First-principles data

Within r2SCAN+U, Ca1 Mn1 O6 Sb1 [P-31c] is found to have a mean Bader basin volume (Ca) of 12.1 Å³, a mean Bader basin volume (Mn) of 6.5 Å³, a mean Bader basin volume (Sb) of 9.1 Å³ and a mean Bader basin volume (O) of 14.1 Å³.

Na3AlO3 (sodium aluminum oxide) [P21/c] was studied in r2SCAN, where its mean Bader basin volume (Na) equals 8.8 Å³, its mean Bader basin volume (Al) equals 3.6 Å³ and its mean Bader basin volume (O) equals 20.2 Å³.

Within r2SCAN+rVV10, As3 La8 S1 Te4 [R-3m] is found to have a mean Bader basin volume (La) of 23.9 Å³, a mean Bader basin volume (As) of 35.2 Å³, a mean Bader basin volume (Te) of 42.2 Å³ and a mean Bader basin volume (S) of 30.3 Å³.

Within r2SCAN, intermetallic PtAu5 [C2/m] is found to have a mean Bader basin volume (Pt) of 17.2 Å³ and a mean Bader basin volume (Au) of 17.1 Å³.

Ti4Ta2Ga3C3 (titanium tantalum gallium carbide) [C2/c] was studied in r2SCAN, where its mean Bader basin volume (Ti) equals 9.5 Å³, its mean Bader basin volume (Ta) equals 14.1 Å³, its mean Bader basin volume (Ga) equals 20.6 Å³ and its mean Bader basin volume (C) equals 12.3 Å³.

Within r2SCAN+rVV10, C11H9BrN4S [Pc] is found to have a mean Bader basin volume (C) of 9.6 Å³, a mean Bader basin volume (H) of 6.1 Å³, a mean Bader basin volume (N) of 13.7 Å³, a mean Bader basin volume (S) of 25.6 Å³ and a mean Bader basin volume (Br) of 35.7 Å³.

Within r2SCAN, intermetallic BaSrAgSn [F-43m] is found to have a mean Bader basin volume (Ba) of 29.1 Å³, a mean Bader basin volume (Sr) of 22.1 Å³, a mean Bader basin volume (Ag) of 36.0 Å³ and a mean Bader basin volume (Sn) of 48.8 Å³.

Within r2SCAN+rVV10, K2NpBr6 (potassium neptunium bromide) [P-31m] is found to have a mean Bader basin volume (K) of 22.0 Å³, a mean Bader basin volume (Np) of 19.5 Å³ and a mean Bader basin volume (Br) of 42.8 Å³.

intermetallic BaCu2Ga3 [Cmcm] was studied in r2SCAN, where its mean Bader basin volume (Ba) equals 25.7 Å³, its mean Bader basin volume (Cu) equals 15.0 Å³ and its mean Bader basin volume (Ga) equals 18.7 Å³.

Ba2MgRh4Sb3 [P-4m2] was studied in r2SCAN, where its mean Bader basin volume (Ba) equals 24.9 Å³, its mean Bader basin volume (Mg) equals 7.0 Å³, its mean Bader basin volume (Rh) equals 24.2 Å³ and its mean Bader basin volume (Sb) equals 24.7 Å³.

Within r2SCAN, intermetallic Sr12Cu5In [Immm] is found to have a mean Bader basin volume (Sr) of 28.3 Å³, a mean Bader basin volume (Cu) of 41.6 Å³ and a mean Bader basin volume (In) of 74.3 Å³.

Ac2 N2 S2 Zr1 [I4/mmm] was studied in r2SCAN, where its mean Bader basin volume (Ac) equals 22.7 Å³, its mean Bader basin volume (Zr) equals 10.8 Å³, its mean Bader basin volume (N) equals 14.7 Å³ and its mean Bader basin volume (S) equals 28.8 Å³.

Within r2SCAN, SrRh2Sb (strontium rhodium antimonide) [R-3m] is found to have a mean Bader basin volume (Sr) of 20.1 Å³, a mean Bader basin volume (Rh) of 23.2 Å³ and a mean Bader basin volume (Sb) of 26.1 Å³.

Within r2SCAN+U+rVV10, Cl6 Cu1 Rb1 Sb1 [P1] is found to have a mean Bader basin volume (Rb) of 26.7 Å³, a mean Bader basin volume (Cu) of 11.6 Å³, a mean Bader basin volume (Sb) of 22.0 Å³ and a mean Bader basin volume (Cl) of 29.7 Å³.

Within r2SCAN, Y4C3 (yttrium carbide) [I-43d] is found to have a mean Bader basin volume (Y) of 15.0 Å³ and a mean Bader basin volume (C) of 20.7 Å³.

C1 Cl1 La2 [R-3m] was studied in r2SCAN, where its mean Bader basin volume (La) equals 23.4 Å³, its mean Bader basin volume (C) equals 19.8 Å³ and its mean Bader basin volume (Cl) equals 28.1 Å³.

Within r2SCAN, intermetallic RhPt2Zn [Cmmm] is found to have a mean Bader basin volume (Rh) of 13.8 Å³, a mean Bader basin volume (Pt) of 16.7 Å³ and a mean Bader basin volume (Zn) of 10.1 Å³.

NaSr3Br7 (sodium strontium bromide) [Cmcm] was studied in r2SCAN+rVV10, where its mean Bader basin volume (Na) equals 9.8 Å³, its mean Bader basin volume (Sr) equals 20.0 Å³ and its mean Bader basin volume (Br) equals 41.3 Å³.

Sr4In3Ge (strontium indium germanide) [Pmm2] was studied in r2SCAN, where its mean Bader basin volume (Sr) equals 23.2 Å³, its mean Bader basin volume (In) equals 46.1 Å³ and its mean Bader basin volume (Ge) equals 43.0 Å³.

Ba3Ir2H12 (barium iridium hydride) [P-3m1] was studied in r2SCAN, where its mean Bader basin volume (Ba) equals 26.9 Å³, its mean Bader basin volume (Ir) equals 20.3 Å³ and its mean Bader basin volume (H) equals 9.2 Å³.

Bi2Zr2O7 [P21] was studied in r2SCAN, where its mean Bader basin volume (Bi) equals 18.7 Å³, its mean Bader basin volume (Zr) equals 10.2 Å³ and its mean Bader basin volume (O) equals 14.4 Å³.

intermetallic MgPd5Au2 [Pbam] was studied in r2SCAN, where its mean Bader basin volume (Mg) equals 5.4 Å³, its mean Bader basin volume (Pd) equals 16.4 Å³ and its mean Bader basin volume (Au) equals 18.9 Å³.

NaAg2ZnF6 [P21/c] was studied in r2SCAN, where its mean Bader basin volume (Na) equals 7.8 Å³, its mean Bader basin volume (Ag) equals 16.5 Å³, its mean Bader basin volume (Zn) equals 8.5 Å³ and its mean Bader basin volume (F) equals 13.3 Å³.

Within r2SCAN+rVV10, K3Er3SnS8 (potassium erbium tin sulfide) [R-3m] is found to have a mean Bader basin volume (K) of 21.2 Å³, a mean Bader basin volume (Er) of 14.8 Å³, a mean Bader basin volume (Sn) of 15.0 Å³ and a mean Bader basin volume (S) of 32.4 Å³.

CaIrGe2 (calcium iridium germanide) [Cmcm] was studied in r2SCAN, where its mean Bader basin volume (Ca) equals 13.4 Å³, its mean Bader basin volume (Ir) equals 23.3 Å³ and its mean Bader basin volume (Ge) equals 19.7 Å³.

Within r2SCAN, intermetallic Sr3Pt7Cu2 [R-3m] is found to have a mean Bader basin volume (Sr) of 16.8 Å³, a mean Bader basin volume (Pt) of 21.2 Å³ and a mean Bader basin volume (Cu) of 12.6 Å³.

Within r2SCAN+rVV10, C6H9N2O5P [Cc] is found to have a mean Bader basin volume (C) of 9.9 Å³, a mean Bader basin volume (H) of 3.5 Å³, a mean Bader basin volume (P) of 2.9 Å³, a mean Bader basin volume (O) of 17.9 Å³ and a mean Bader basin volume (N) of 16.1 Å³.

Ca3Cu4Sb4 (calcium copper antimonide) [P-3m1] was studied in r2SCAN, where its mean Bader basin volume (Ca) equals 14.5 Å³, its mean Bader basin volume (Cu) equals 18.4 Å³ and its mean Bader basin volume (Sb) equals 34.7 Å³.

Within r2SCAN, intermetallic NbVAl2 [I4/mmm] is found to have a mean Bader basin volume (Nb) of 19.1 Å³, a mean Bader basin volume (V) of 13.0 Å³ and a mean Bader basin volume (Al) of 15.0 Å³.

TaPtSe5 (tantalum platinum selenide) [Cmcm] was studied in r2SCAN+rVV10, where its mean Bader basin volume (Pt) equals 17.6 Å³, its mean Bader basin volume (Ta) equals 12.7 Å³ and its mean Bader basin volume (Se) equals 25.8 Å³.

SbAs3 [Pmm2] was studied in r2SCAN, where its mean Bader basin volume (Sb) equals 25.6 Å³ and its mean Bader basin volume (As) equals 24.0 Å³.

Within r2SCAN+U, CrSnRuO6 (chromium tin ruthenium oxide) [P42nm] is found to have a mean Bader basin volume (Cr) of 7.6 Å³, a mean Bader basin volume (Sn) of 9.8 Å³, a mean Bader basin volume (Ru) of 9.9 Å³ and a mean Bader basin volume (O) of 11.8 Å³.